DFT results

Within PBE+U, Ag2MnCoO3 [P212121] is found to have a formation energy from the elements of -1.0 eV per atom.